Within HSE06 on r²SCAN geometries, InGaZnO4 (R3m) with Tl on 11.1% of the Ga sites (1.4×10²¹ cm⁻³) (crystal with Ga and Zn in separate layers, periodic array of neutral dopants, at the undoped r2SCAN lattice, no spin-orbit coupling) (remark: not checked against measurements) is found to have a dopant scattering potential for electrons (rms matrix element times cell volume, between states 0.73 Å⁻¹ apart and 1.51 eV from the band edge) of 170 eV Å³.
Within HSE06 on r²SCAN geometries, InGaZnO₄ in the R3m structure with 11.1% Lu occupancy of the In positions (dopant density 1.4×10²¹ cm⁻³) (layered Ga/Zn ordering, periodically repeated neutral impurities, r2SCAN lattice of the pure host crystal, spin-orbit coupling not included) (remark: not checked against measurements) is found to have a dopant scattering potential for electrons (rms matrix element times cell volume, between states 0.73 Å⁻¹ apart and 1.51 eV from the band edge) of 31 eV Å³.
bulk SiGe (F-43m) in which 1.56% of the silicon sites are occupied by bismuth (impurity density 3.7×10²⁰ cm⁻³) (periodically doped ordered alloy, neutral impurities, r2SCAN cell parameters from before doping, excluding SOC) was studied in HSE06 on r²SCAN geometries (remark: not checked against measurements), where its dopant scattering potential for electrons (rms matrix element times cell volume, between states 0.57 Å⁻¹ apart and 0.04 eV from the band edge) equals 57 eV Å³.
N-doped 4H-SiC (P6₃mc, 1.56% of C sites substituted, 7.6×10²⁰ cm⁻³) (ordered neutral k-site dopants, 4 Si neighbors, undoped-host lattice (r2SCAN), site sym. 3m, w/o SOC) was studied in TASK on r²SCAN geometries (remark: not checked against measurements; another form is close in energy, and other methods may prefer it), where its dopant scattering potential for electrons (rms matrix element times cell volume, between states 1.18 Å⁻¹ apart and 0.00 eV from the band edge) equals 110 eV Å³.
Within r²SCAN, InP (F-43m) with Se on 3.7% of the P sites (7.3×10²⁰ cm⁻³) (periodic array of neutral dopants, at the undoped r2SCAN+rVV10 lattice, no spin-orbit coupling) (remark: not checked against measurements) is found to have a dopant scattering potential for electrons (rms matrix element times cell volume, between states 0.62 Å⁻¹ apart and 0.83 eV from the band edge) of 71 eV Å³.
Within LAK on r²SCAN geometries, SiGe (F-43m) with C on 0.926% of the Ge sites (2.2×10²⁰ cm⁻³) (ordered alloy, periodic array of neutral dopants, at the undoped r2SCAN lattice, no spin-orbit coupling) (remark: not checked against measurements) is found to have a dopant scattering potential for electrons (rms matrix element times cell volume, between states 0.38 Å⁻¹ apart and 0.00 eV from the band edge) of 73 eV Å³.
GaAs (F-43m) with Se on 6.25% of the As sites (1.4×10²¹ cm⁻³) (periodic array of neutral dopants, at the undoped r2SCAN lattice, no spin-orbit coupling) was studied in TASK on r²SCAN geometries (remark: not checked against measurements), where its dopant scattering potential for electrons (rms matrix element times cell volume, between states 1.11 Å⁻¹ apart and 0.41 eV from the band edge) equals 41 eV Å³.
Within HSE06 on r²SCAN geometries, β-Ga2O3 (C2/m) with H on 5.56% of the O sites (3.2×10²¹ cm⁻³) (periodic array of neutral dopants, site beside 3 Ga (1 of them tetrahedral), at the undoped r2SCAN lattice, site symmetry m, no spin-orbit coupling) (remark: not checked against measurements; another form is close in energy, and other methods may prefer it; its carriers are neither clearly free nor bound) is found to have a dopant scattering potential for electrons (rms matrix element times cell volume, between states 0.87 Å⁻¹ apart and 1.74 eV from the band edge) of 160 eV Å³.
Within r²SCAN, O-site-doped ZnO (P63mc, [Br]/([Br]+[O]) = 2.78%, N_Br = 1.2×10²¹ cm⁻³) (periodically repeated neutral dopants, lattice constants fixed at the undoped r2SCAN values, no SOC) (remark: not checked against measurements) is found to have a dopant scattering potential for electrons (rms matrix element times cell volume, between states 0.60 Å⁻¹ apart and 1.05 eV from the band edge) of 53 eV Å³.
Within LAK on r²SCAN geometries, crystalline InGaZnO₄ (R3m) containing 7.7×10²⁰ cm⁻³ of substitutional Ti on 6.25% of the Zn positions (layered Ga/Zn ordering, periodically repeated neutral impurities, r2SCAN lattice of the pure host crystal, spin-orbit coupling not included) (remark: not checked against measurements) is found to have a dopant scattering potential for electrons (rms matrix element times cell volume, between states 0.60 Å⁻¹ apart and 1.09 eV from the band edge) of 14 eV Å³.
Within HSE06 on r²SCAN geometries, ZnO (P63mc) with Ti on 2.78% of the Zn sites (1.2×10²¹ cm⁻³) (periodic array of neutral dopants, at the undoped r2SCAN lattice, no spin-orbit coupling) (remark: not checked against measurements) is found to have a dopant scattering potential for electrons (rms matrix element times cell volume, between states 0.60 Å⁻¹ apart and 1.05 eV from the band edge) of 9 eV Å³.
Within TASK on r²SCAN geometries, crystalline InGaZnO₄ (R3m) containing 4.9×10²⁰ cm⁻³ of substitutional Al on 4% of the Ga positions (layered Ga/Zn ordering, periodically repeated neutral impurities, r2SCAN lattice of the pure host crystal, spin-orbit coupling not included) (remark: not checked against measurements) is found to have a dopant scattering potential for electrons (rms matrix element times cell volume, between states 0.50 Å⁻¹ apart and 0.80 eV from the band edge) of 39 eV Å³.
Zn-site-doped ZnO (P63mc, [Be]/([Be]+[Zn]) = 2.78%, N_Be = 1.2×10²¹ cm⁻³) (periodically repeated neutral dopants, lattice constants fixed at the undoped r2SCAN values, no SOC) was studied in HSE06 on r²SCAN geometries (remark: not checked against measurements), where its dopant scattering potential for electrons (rms matrix element times cell volume, between states 0.60 Å⁻¹ apart and 1.05 eV from the band edge) equals 41 eV Å³.
Ge (Fd-3m) with Sb on 0.463% of the Ge sites (2.0×10²⁰ cm⁻³) (periodic array of neutral dopants, at the undoped r2SCAN lattice, no spin-orbit coupling, conduction band edge taken at L) was studied in r²SCAN (remark: not checked against measurements), where its dopant scattering potential for electrons (rms matrix element times cell volume, between states 1.11 Å⁻¹ apart and 0.03 eV from the band edge) equals 16 eV Å³.
Al-doped β-Ga₂O₃ (C2/m, 4.17% of Ga sites substituted, 1.6×10²¹ cm⁻³) (neutral impurity under periodic boundary conditions, site surrounded by 6 O, site-symmetry group m (C_s), cell held at the undoped r2SCAN lattice, without spin-orbit coupling) was studied in TASK on r²SCAN geometries (remark: not checked against measurements; another form is close in energy, and other methods may prefer it), where its dopant scattering potential for electrons (rms matrix element times cell volume, between states 0.67 Å⁻¹ apart and 1.21 eV from the band edge) equals 25 eV Å³.
Within HSE06 on r²SCAN geometries, silicon-doped β-Ga₂O₃ (C2/m) at a doping level of 9.5×10²⁰ cm⁻³ (2.5% of the gallium sites) (uncharged dopants in a regular array, each next to 4 oxygen atoms, r2SCAN lattice as before doping, SOC ignored) (remark: not checked against measurements) is found to have a dopant scattering potential for electrons (rms matrix element times cell volume, between states 0.67 Å⁻¹ apart and 1.19 eV from the band edge) of 4 eV Å³.
Zn-site-doped ZnO (P63mc, [Al]/([Al]+[Zn]) = 2.78%, N_Al = 1.2×10²¹ cm⁻³) (periodically repeated neutral dopants, lattice constants fixed at the undoped r2SCAN values, no SOC) was studied in LAK on r²SCAN geometries (remark: not checked against measurements), where its dopant scattering potential for electrons (rms matrix element times cell volume, between states 0.60 Å⁻¹ apart and 1.05 eV from the band edge) equals 15 eV Å³.
germanium-doped SnO₂ (P42/mnm) with [Ge_Sn] = 8.6×10²⁰ cm⁻³ (3.12% of that sublattice) (periodically repeated neutral dopants, lattice constants fixed at the undoped r2SCAN values, no SOC) was studied in TASK on r²SCAN geometries (remark: not checked against measurements), where its dopant scattering potential for electrons (rms matrix element times cell volume, between states 0.66 Å⁻¹ apart and 1.28 eV from the band edge) equals 16 eV Å³.
P-4m2 Si₃Ge with 2.5×10²⁰ Sb atoms/cm³ occupying 2.08% of the Ge positions (periodically doped ordered alloy, neutral impurities, r2SCAN cell parameters from before doping, excluding SOC) was studied in TASK on r²SCAN geometries (remark: not checked against measurements), where its dopant scattering potential for electrons (rms matrix element times cell volume, between states 0.38 Å⁻¹ apart and 0.18 eV from the band edge) equals 25 eV Å³.
ZnO (P63mc) with Sb on 2.08% of the Zn sites (8.8×10²⁰ cm⁻³) (periodic array of neutral dopants, at the undoped r2SCAN lattice, site symmetry 3m, no spin-orbit coupling) was studied in r²SCAN (remark: not checked against measurements; another form is close in energy, and other methods may prefer it), where its dopant scattering potential for electrons (rms matrix element times cell volume, between states 0.60 Å⁻¹ apart and 1.05 eV from the band edge) equals 100 eV Å³.
1.85 at.% As-substituted Ge (Fd-3m, impurity density 8.1×10²⁰ cm⁻³) (neutral dopants in a periodic supercell, undoped r2SCAN lattice parameters, without SOC, CBM taken at L) was studied in TASK on r²SCAN geometries (remark: not checked against measurements), where its dopant scattering potential for electrons (rms matrix element times cell volume, between states 0.64 Å⁻¹ apart and 0.25 eV from the band edge) equals 69 eV Å³.
Within TASK on r²SCAN geometries, 4H-SiC (P63mc) with Sn on 0.781% of the C sites (3.8×10²⁰ cm⁻³) (periodic array of neutral dopants, site beside 4 Si (hexagonal), at the undoped r2SCAN lattice, site symmetry 3m, no spin-orbit coupling) (remark: not checked against measurements; another form is close in energy, and other methods may prefer it) is found to have a dopant scattering potential for electrons (rms matrix element times cell volume, between states 1.18 Å⁻¹ apart and 0.00 eV from the band edge) of 120 eV Å³.
β-Ga2O3 (C2/m) with Mo on 8.33% of the Ga sites (3.2×10²¹ cm⁻³) (periodic array of neutral dopants, site beside 6 O, at the undoped r2SCAN lattice, no spin-orbit coupling) was studied in LAK on r²SCAN geometries (remark: not checked against measurements), where its dopant scattering potential for electrons (rms matrix element times cell volume, between states 0.87 Å⁻¹ apart and 1.74 eV from the band edge) equals 23 eV Å³.
Within r²SCAN, 7.6×10²⁰ cm⁻³ P-doped SiC (polytype 3C, F-43m, C-site dopant fraction 1.56%) (periodically repeated neutral dopants, lattice constants fixed at the undoped r2SCAN values, no SOC) (remark: not checked against measurements) is found to have a dopant scattering potential for electrons (rms matrix element times cell volume, between states 1.44 Å⁻¹ apart and 0.00 eV from the band edge) of 75 eV Å³.
Within r²SCAN, InGaZnO₄ in the R3m structure with 25% Ge occupancy of the In positions (dopant density 3.1×10²¹ cm⁻³) (layered Ga/Zn ordering, periodically repeated neutral impurities, r2SCAN lattice of the pure host crystal, spin-orbit coupling not included) (remark: not checked against measurements) is found to have a dopant scattering potential for electrons (rms matrix element times cell volume, between states 1.12 Å⁻¹ apart and 2.69 eV from the band edge) of 19 eV Å³.
3C-SiC (F-43m) with Te on 6.25% of the C sites (3.0×10²¹ cm⁻³) (periodic array of neutral dopants, at the undoped r2SCAN lattice, no spin-orbit coupling) was studied in r²SCAN (remark: not checked against measurements), where its dopant scattering potential for electrons (rms matrix element times cell volume, between states 1.44 Å⁻¹ apart and 0.00 eV from the band edge) equals 180 eV Å³.
SnO₂ (P42/mnm) with a substitutional zirconium concentration of 1.1×10²¹ cm⁻³ (4.17% of the tin positions) (periodically repeated neutral dopants, lattice constants fixed at the undoped r2SCAN values, no SOC) was studied in LAK on r²SCAN geometries (remark: not checked against measurements), where its dopant scattering potential for electrons (rms matrix element times cell volume, between states 0.65 Å⁻¹ apart and 1.50 eV from the band edge) equals 62 eV Å³.
Within HSE06 on r²SCAN geometries, bulk InAs (F-43m) in which 3.12% of the indium sites are occupied by tin (impurity density 5.6×10²⁰ cm⁻³) (ordered doping with neutral centers, lattice parameters constrained to undoped r2SCAN+rVV10 values, excluding spin-orbit coupling) (remark: not checked against measurements) is found to have a dopant scattering potential for electrons (rms matrix element times cell volume, between states 0.90 Å⁻¹ apart and 1.27 eV from the band edge) of 160 eV Å³.
Within r²SCAN, 0.781 at.% Si-substituted Ge (Fd-3m, impurity density 3.4×10²⁰ cm⁻³) (neutral dopants in a periodic supercell, undoped r2SCAN lattice parameters, without SOC, CBM taken at L) (remark: not checked against measurements) is found to have a dopant scattering potential for electrons (rms matrix element times cell volume, between states 0.96 Å⁻¹ apart and 0.02 eV from the band edge) of 15 eV Å³.
4H-SiC (P63mc) with a substitutional As concentration of 3.0×10²¹/cm³ (6.25% of Si lattice sites) (ordered neutral k-site dopants, 4 C neighbors, undoped-host lattice (r2SCAN), site sym. 3m, w/o SOC) was studied in r²SCAN (remark: not checked against measurements; another form is close in energy, and other methods may prefer it), where its dopant scattering potential for electrons (rms matrix element times cell volume, between states 1.18 Å⁻¹ apart and 0.00 eV from the band edge) equals 18 eV Å³.
InP (F-43m) with 6.25% of the P atoms replaced by Te (1.2×10²¹ cm⁻³) (ordered doping with neutral centers, lattice parameters constrained to undoped r2SCAN+rVV10 values, excluding spin-orbit coupling) was studied in r²SCAN (remark: not checked against measurements), where its dopant scattering potential for electrons (rms matrix element times cell volume, between states 1.07 Å⁻¹ apart and 0.81 eV from the band edge) equals 16 eV Å³.
Within LAK on r²SCAN geometries, 3C-SiC (F-43m) with Ge on 3.12% of the C sites (1.5×10²¹ cm⁻³) (periodic array of neutral dopants, at the undoped r2SCAN lattice, no spin-orbit coupling) (remark: not checked against measurements) is found to have a dopant scattering potential for electrons (rms matrix element times cell volume, between states 1.44 Å⁻¹ apart and 0.00 eV from the band edge) of 70 eV Å³.